Calculated properties

r2SCAN run on monoclinic TaNb2VO10 [No. 6], 3 GPa finished: a-axis lattice constant = 3.770 Å, lattice parameter b = 3.688 Å, cell length c = 12.71 Å, density ρ = 5.449 g cm⁻³, mean nearest-neighbour distance = 1.859 Å, shortest Ta–neighbor distance in the first coordination shell = 1.895 Å